First-principles data

Calculations on a two-dimensional structure of 3R-molybdenum diselenide (1-layer) with r2SCAN+rVV10 yield an ionization potential of 5.5 eV.
Calculations on a two-dimensional structure of 1T-platinum diselenide in P-3m1, #164 (1-layer) with PBE+D3(BJ) yield an ionization potential of 5.6 eV.
With LDA, we obtain for the (110) surface of zinc-blende GaSb in F-43m (4.4 Å film) an ionization potential of 4.9 eV. In experiments on it, the ionisation energy is 4.76 eV (single crystal, (110) face, photoelectric threshold).
With GGA-PBE, we obtain for a (110) slab of ordered Hf<sub>0.5</sub>Zr<sub>0.5</sub>O<sub>2</sub> in I4<sub>1</sub>/a, #88 (7.1 Å thick film) an ionization potential of 5.9 eV.
Calculations on a (110) slab of lithium zinc phosphide (ca. 14 Å thick) with HSE06@PBE yield an ionization potential of 4.7 eV.
With GGA-PBE, we obtain for a (11-20) slab of LiYNCl in R3m, #160 (7.0 Å thick film) an ionization potential of 3.6 eV.
With GGA-PBE, we obtain for a (11-20) slab of lead tin selenide PbSnSe<sub>2</sub> in R-3m, #166 (4.3 Å thick film) an ionization potential of 4.5 eV.
Calculations on a two-dimensional structure of BiSbSeTe<sub>2</sub> in R3m, #160 (1-layer) with LDA (remark: doubtful) yield an ionization potential of 5.2 eV.
With LAK, we obtain for a sheet of WSeS in P-3m1 (2 layers) an ionization potential of 5.8 eV.
With GGA-PBE, we obtain for a (110) slab of anatase-type zirconia (7.1 Å thick film) an ionization potential of 6.0 eV.
With r²SCAN, we obtain for the (010) surface of InGaAlP3 in Imm2 (7.9 Å film) an ionization potential of 5.6 eV.
Calculations on a (010) slab of magnesium cadmium zinc oxide MgCdZn<sub>4</sub>O<sub>6</sub> in Cm, #8 (5.0 Å thick film) with vdW-DF-cx yield an ionization potential of 6.4 eV.
With r²SCAN, we obtain for a (100) slab of sodium zinc antimonide in P4/nmm, #129 (4.4 Å thick film) an ionization potential of 3.5 eV.
With GGA-PBE, we obtain for a (010) slab of ordered Ga<sub>0.75</sub>In<sub>0.25</sub>N in Cm, #8 (6.6 Å thick film) an ionization potential of 5.6 eV.
Calculations on the (001) surface of diamond-cubic Ge in Fd-3m (13.0 Å film, hydrogen-capped) with HSE03 yield an ionization potential of 4.9 eV.
Calculations on the (001) surface of rock-salt ScN in Fm-3m (13.5 Å film) with GGA-PBE yield an ionization potential of 3.6 eV.